Calculated properties

| crystal | symmetry | case | functional | remark | hole mass (harmonic mean over directions) [m_e] |
|---|---|---|---|---|---|
| BaSrHfPbO6 | F-43m | - | RPBE | doubtful | 1.309 |
| ordered Sn0.2Si0.8C | R3m | - | LDA | - | 0.602 |
| SnGe2SiO8 | C2/m | -1% biaxial strain in the (001) plane | PBEsol+D3 | - | 1.384 |
| MgZn2O3 | Imm2 | under uniaxial strain of -1% in the [010] direction | vdW-DF | - | 0.755 |
| Ba4Y2ScGaSe10 | Cm | - | GGA-PBEsol | - | 0.436 |
| GeZr2O6 | C222 | - | GGA-PBEsol | doubtful | 3.211 |
| InGa3Te2Se2 | P3m1 | - | r²SCAN+D3(BJ) | doubtful: the gap is so narrow that the bands may be inverted | 0.132 |
| Ta3NbN4O4 | Cm | ε_biax = -3% in the (100) plane, all other strains zero | GGA-PBEsol | - | 0.970 |